Calculated properties

- corundum-type V2O3 (R-3c), (10-11) surface, 4.0 Å film: HISS (remark: doubtful) electron affinity 4.00 eV
- orthorhombic MgCd₂O₃(100) (Cmc2₁), 10.5-Å-thick slab: HSE06 electron affinity 4.04 eV
- tetragonal ordered PbSe₀.₅Te₀.₅(101) (P4/nmm), 8.4-Å-thick slab: PBEsol electron affinity 3.98 eV
- monoclinic MnSn₂O₂Cl₂ (C2/m), 2D slab, 1L: rVV10 (remark: not the ground state) electron affinity 3.77 eV
- monoclinic In₄Ga₂Te₃Se₃ (Cm), 2D slab, 2-layer: HISS (remark: doubtful) electron affinity 3.91 eV
- monoclinic FrCdI₃(001) (C2/m), 6.1-Å-thick slab: r2SCAN electron affinity 2.44 eV
- monoclinic Ga₂AlAsTe₃(010) (Cm), 6.1-Å-thick slab: MS0 electron affinity 4.54 eV
- Sn₂HfF₈, Ga_{Sn} in a sheet, substituted fraction x = 1/8: BLYP (remark: doubtful) electron affinity 3.81 eV
- orthorhombic lithium aluminum diselenide (LiAlSe₂) (Pna2₁), (010)-oriented surface, 8.3-Å-thick slab: optB88-vdW electron affinity 3.14 eV
- trigonal BaCa₂P₂(101̄1) (P3̄m1), 10.8-Å-thick slab: r2SCAN electron affinity 1.52 eV
- monoclinic sodium hexafluoroscandate(001), 12.2-Å-thick slab: LDA electron affinity 1.18 eV
- Sr2ZnPAs (Cmc21), (110) surface, 4.1 Å film: HISS electron affinity 1.85 eV
- CdSiSb₂, (110) surface slab, ~9 Å thick, indexed on the ordered crystal's axes, outermost Sb replaced by P: SG4 electron affinity 4.36 eV
- rhombohedral platinum(IV) selenide (PtSe₂) (R3̄m), 2D slab, 1L: r2SCAN+rVV10 electron affinity 4.38 eV
- rhombohedral BiScTe₃ (R3m), 2D slab, 2-layer: rev-vdW-DF2 (remark: doubtful) electron affinity 5.22 eV
- orthorhombic dibarium silicide (Ba₂Si) (Pnma), (001)-oriented surface, 10.0-Å-thick slab: HSE06 electron affinity 1.74 eV